Computed values

According to r2SCAN, the point defect W_Ga in luzonite-type Ga0.75Al0.25As (ordered phase of the alloy) (remark: this charge state isn't settled) has a nearest-neighbour W–As distance, charge state 0 of 2.46 Å and an off-center displacement of W (charge state 0) of 0.01 Å.